When MoH2* → MoH* + H* on the Mo/Si-terminated (110) surface of tetragonal MoSi2 is calculated with harmonic transition-state theory on rev-vdW-DF2 (remark: this method missed its lab check on barriers), the log10 of the forward rate coefficient in s⁻¹ at 200 °C is 3.4, the log10 of the forward rate coefficient in s⁻¹ at 300 °C is 5.2, the log10 of the forward rate coefficient in s⁻¹ at 400 °C is 6.4 and the log10 of the reverse rate constant in s⁻¹ at 300 °C, per site at unit coverages is 11.2.